Calculated properties

PBEsol ΔSCF on r2SCAN+rVV10 geometries predicts that an As atom (bonded to 3 H, and to Rh of the surface) of intact adsorbed AsH3 on pristine rhodium (111) substrate (adsorbed at a surface density of 1.01 × 10¹⁴ per cm²) (remark: not checked against measurements; at best metastable, as a reacted form is lower) has a ΔBE(As 3d5/2) vs. As bonded to 3 H in gas-phase AsH₃, after adding the work function Φ of the adsorbate-free surface of -1.25 eV.